At the HSE level, an interstitial Zr atom in Si (charge +1, spin 3/2, about Td symmetry, nucleus: Si with 4 Si at 2.34 to 2.47 Å and 1 Zr at 2.81 Å, 2.81 Å from the atom with the most spin, mean of 6 alike) (remark: the isotropic part lacks core polarization) shows an isotropic ²⁹Si hyperfine coupling a of -0.35 MHz and an axial ²⁹Si hyperfine coupling b (A∥ = a + 2b) of -4.17 MHz.
According to DD-PBE0 on HSE06 geometries, a carbon–silicon divacancy in 3C-SiC (3C polytype, charge -1, spin 1/2, about Cs symmetry, nucleus: Si with 4 C at 1.83 to 1.91 Å, 1.83 Å from the atom with the most spin, mean of 2 alike) (remark: the isotropic part lacks core polarization) has an isotropic ²⁹Si hyperfine coupling a of 27.1 MHz and an axial ²⁹Si hyperfine coupling b (A∥ = a + 2b) of 0.84 MHz.